Calculated properties

We ran HSE06 on a (10-10) slab of Nb2NiAl3 (P63/mmc, #194) (film 13.3 angstroms in thickness) and found that its computed band gap is 0.00 eV.
When Sn replacing Sb in CdSbP (C2, #5) (1/8 substitution) is calculated with HSE06, the substitution energy is 0.95 eV.